Simulation summary

Formula; Space group; Case; Method; Remark; Total magnetic moment per atom [Bohr magnetons per atom]
trigonal MnFeSe₂; P3̄m1, #164; uniaxial strain ε = -2.4% along [0001]; optB88-vdW; -; 1.24
trigonal Ni₂CoInBi; P3m1, #156; -; WC; -; 0.36
EuMn2P2; P-3m1; -; PBEsol; -; 2.07
NiVAlO4; Imma; -; r2SCAN; -; 0.00
cubic Mn₂O₃ (manganese(III) oxide); Ia3̄, #206; uniaxial strain ε = -0.75% along [001]; PBE+U; -; 1.60
orthorhombic CoAg; Cmmm, #65; -; PBE; -; 0.87
cubic MgNiCr₄O₈; F4̄3m, #216; -; PBEsol; doubtful; 0.71
hexagonal CrNbN₂; P6̄m2, #187; magnetic moments reversed on every other (101̄1) plane; PBEsol; doubtful; 0.00